Calculations on MnSrCs2I6 (Fm-3m, no. 225) with DFT (LDA) (remark: doubtful) yield an average electron effective mass of 2.17 mₑ.
With DFT (LDA), we obtain for ZrSc2N3 (Immm, no. 71) (-0.5% uniaxial strain along [010]) a DOS near EF (about ±0.2 eV) of 0.180 states/eV per atom, a strain energy of 0.411 meV per atom and a uniaxial stress (tension positive) of -2.487 GPa.